Crystal	Symmetry	Functional	Mean atomic volume [Å^3/atom]
BaIrAs2	Cmcm	PET-OMat-S (machine-learned potential)	23